Computed values

We ran ωB97M-V/SMD//B3LYP-D4 with no outer waters on the aqueous [WO$_2$Cl$_2$(OH)$_2$]²⁻ ion (distorted octahedral, singlet) and found that its WBI of the W-Cl bond is 0.30, its W–oxo Wiberg bond index is 1.60 and its Wiberg bond index (WBI) between W and the hydroxo ligand is 0.74.